First-principles data

* indium zinc oxide (amorphous, 1 In per 2 Zn), In atom (with a share of the trapped electrons; neighbours O at 2.14, 2.20, 2.22, 2.30 and 2.53 Å; nearest metal In at 2.93 Å; 2.17 Å from the defect) at an O vacancy holding one H (charge -1; as H on metal; the missing O was bonded to 2 In and 2 Zn; nearest metals In at 1.9 Å, Zn at 2.1 Å, Zn at 2.1 Å, In at 2.2 Å and Zn at 3.5 Å): LAK on r2SCAN geometries (remark: such values missed their lab check, which had only other elements; a learned potential made the glass; it may ionize in a larger cell; metals trap two of the electrons, and in HSE06 such forms are almost never as stable as charge +1) ¹¹⁵In quadrupolar coupling constant C_Q 268 MHz, EFG asymmetry parameter η 0.35
* amorphous In2O3, In atom (bonded to 6 O at 2.18 to 2.30 Å), defect-free, quenched sample 6: r2SCAN with semicore states (remark: such values missed their lab check, which had only other elements; a learned potential made the glass) ¹¹⁵In quadrupolar coupling constant C_Q 135 MHz